Computed values

With ωB97X-D3(BJ), we obtain for the transition state for the gas-phase protolysis reaction Ti(CH3O)Cl3 + CH3OH → Ti(CH3O)2Cl2 + HCl (singlet PES) a length of the Ti-Cl bond being cleaved of 2.82 angstrom, a Mayer bond order for the Ti-Cl bond being cleaved of 0.39, a length of the H-O bond being cleaved of 1.29 angstrom, a Mayer bond order for the H-O bond being cleaved of 0.31, a r_Ti–O (forming bond) of 1.89 angstrom and a Mayer bond order (MBO) of the Ti–O bond being formed of 0.69.
With ωB97X-D3(BJ), we obtain for the gas-phase ligand exchange Ti(CH3)2CpCl + Al(CH3)3 → Ti(CH3)3Cp + Al(CH3)2Cl a reacting Ti-Cl bond length in reactant 1 of 2.23 angstrom, a MBO(Ti–Cl) for the reacting bond in the first reactant of 1.08, a Hirshfeld charge q_Ti in reactant 1 of 0.40 e, an internuclear distance of the reacting Al–C bond in the second reactant of 1.96 angstrom, a Mayer bond order of the reacting Al-C bond in the second reactant of 1.05 and a q(Al) (Hirshfeld, second reactant) of 0.59 e.
With ωB97X-D3(BJ), we obtain for the transition state of the gas-phase protolysis TiCp(OH)2Cl + H2O → TiCp(OH)3 + HCl (singlet PES) a length of the Ti-Cl bond being cleaved of 3.19 angstrom, a Mayer bond order for the Ti-Cl bond being cleaved of 0.28, a length of the H-O bond being cleaved of 1.05 angstrom, a Mayer bond order for the H-O bond being cleaved of 0.70, a r_Ti–O (forming bond) of 2.06 angstrom and a Mayer bond order (MBO) of the Ti–O bond being formed of 0.59.